* PdNi₃GeSi₃ (space group R3): vdW-DF-cx (remark: doubtful: it includes the strain energy of another functional's geometry) enthalpy of formation -0.32 eV/atom
* Sn₂SiC (space group R3m): PBEsol enthalpy of formation 0.41 eV/atom
* VGe₂ (space group Fddd): MACE-MPA-0 (machine-learned potential) enthalpy of formation -0.17 eV/atom
* Bi₂SbS₄ (space group Imma): r2SCAN enthalpy of formation -0.25 eV/atom
* Ti₃Ir₂PdGaAl₂ (space group Amm2): r2SCAN enthalpy of formation -0.88 eV/atom
* Rh2Pt3 (space group R-3m): PET-OMat-S (machine-learned potential) enthalpy of formation -0.02 eV/atom
* Pd6InSb (space group P4/mmm): PBEsol enthalpy of formation -0.47 eV/atom
* GaLuO3 (space group P2/m): r2SCAN enthalpy of formation -2.63 eV/atom